OsAsTe (P21/c): calculated and measured properties

Density
- calculated, r2SCAN meta-GGA: 10.83 g/cm³
- experiment: 10.99 g/cm³ (arsenopyrite type, 298 K, X-ray density)